Zn2Pt3O8 (space group R3m) by r2SCAN meta-GGA -> incompressibility 82 GPa
Be$_{3}$P$_{2}$ (space group P$\bar{4}$m2) by r²SCAN+rVV10 -> V/N 13.0 Å3/atom
chalcopyrite GaCuSe$_{2}$ by r²SCAN+rVV10 -> mass density 5.62 g cm⁻³, energy above the lowest-energy combination of other phases -39 meV/atom, cohesive energy 3.70 eV per atom; vs experimental value: density = 5.57 g/cm³ (chalcopyrite, X-ray density, X-ray diffraction), cohesive energy = 3.456 eV per atom (heat of atomization)
Mn2N (space group P42/mnm) by r2SCAN meta-GGA -> largest atom-resolved magnetic moment 3.23 μ_B, μ_0M_s 0.00 T, Fermi-level spin polarization magnitude 0.0 %, energy change from FM to the most stable non-FM ordering -237 meV per magnetic atom; vs experimental value: Mn2N (ξ-Fe2N type, Pbcn): ordered moment = 1.4 μB (for Mn, 230 K, neutron diffraction)
MnO (space group P6$_{3}$/mmc), transition: Néel by r²SCAN+U fit to orders, mean field -> mean-field T_N from exchange constants fitted to magnetic orderings 232 K
Al$_{2}$Ag$_{3}$Mg (space group Immm) by r2SCAN meta-GGA -> mass density 6.70 g cm⁻³, energy above the lowest-energy combination of other phases 31 meV/atom, cohesive energy 3.01 eV per atom, N(E$_{F}$) 0.19 per eV per atom
Cs2CrSe2 (space group Ibam) by DFT (PBE) -> mass density 4.26 g cm⁻³, energy above the lowest-energy combination of other phases 65 meV/atom, cohesive energy 2.98 eV per atom
Au$_{2}$CsF$_{7}$ (space group C2/c) by r2SCAN meta-GGA -> ΔE$_{f}$ -1.65 eV per atom